Calculated properties

Formula & Symmetry & Theory & Bulk modulus [GPa] \\
\hline
C$_{10}$H$_2$F$_2$O$_2$S$_2$ & C2/c & SevenNet-0+D3(BJ) (machine-learned potential) & 9 \\